Formula & Symmetry & Case & Method & Remark & Result \\
\hline
SnWS3Se & C2/m & - & r²SCAN+D3(BJ) & - & density 6.117 g/cm³; mean distance to the nearest neighbour 2.457 Å; lattice constant a 24.87 Å; lattice constant b 3.402 Å; lattice constant c 6.320 Å; β of the conventional cell 104.1 ° \\
CoFe5 & Amm2 & uniaxially strained by +0.8% along [100] & PBEsol & doubtful & volume 9.9 Å³ per atom \\